Crystal; Symmetry; Method; Formation energy [eV per atom]
orthorhombic AlBNP; Pmc2₁; r²SCAN; -0.7